Mg4Cd6Se3STe6 (C2) was studied in HSE06, where its formation energy referenced to the I-4m2 phases of Mg2Cd3Se2Te3 and Mg2Cd3S2Te3 equals 0.482 meV per atom.